Calculated properties

- (101)-oriented alpha-cristobalite SiO₂ with 4.9 Q3 Si-OH surface sites per nm², band of the symmetric Si-C stretch of CH3 bonded to Si (mixed with the motion of the slab's own bonds; symmetric Si-O stretch of O bonded to two Si; one mode per cell) at the reacting site after the step O-H* + SiMe3(OEt) → O-SiMe2(OEt)* + CH4, 1.6 nm² cell: r2SCAN+rVV10 (remark: such values missed their lab check in r2SCAN+rVV10; the product may have lower forms; less sure, as it couples to atoms that were held) wave number (harmonic) 611 cm^-1, harmonic wavenumber after deuteration (H → D) 561 cm^-1